1. hexagonal Mg2Ni in P6222: DFT-PBE near-Fermi-level density of states (DOS, window half-width ≈ 0.4 eV) 0.496 states/eV per atom
2. LaSi$_2$TaO$_8$ in I$\bar{4}$m2: DFT-r2SCAN incompressibility 198 GPa
3. hexagonal boron nitride, -1.5% biaxial strain in the (0001) plane: GW (G₀W₀@PBE) calculated band gap 5.10 eV; vs experimental value: unstrained BN (hexagonal, P63/mmc): band gap 6.4 eV (approximate)
4. ScIn2YN4 in P3m1: DFT-PBEsol (remark: without LO-TO splitting) highest optical phonon frequency at Γ 625 cm⁻¹
5. HfWN2 in P-6m2, +1.5% uniaxial strain along [1-100]: DFT-r2SCAN ⟨ε$_⊥$⟩ -0.497 %
6. Ge$_2$BiGaTe$_5$ in R3m, at 3 GPa: rev-vdW-DF2 V/N 27.4 Å³ per atom
7. cadmium hafnate in R3c: DFT-PBEsol incompressibility 183 GPa
8. OsSbS in P2$_1$/c, +4.5% uniaxial strain along [100], other dimensions held: HSE06@PBE calculated direct band gap 1.785 eV; vs experimental value: unstrained OsSbS (P21/c): band gap 1.2 eV (thermal gap, from data above 700 K, resistivity vs temperature)